First-principles data

## V3S8 (P-3m1)
r²SCAN results
remark: the magnetic order is undecided
largest local moment: 0.34 μB
magnetization: 0.05 T
absolute DOS spin polarization at EF: 5 %
E(lowest non-FM order) − E(FM): -0.3 meV per magnetic atom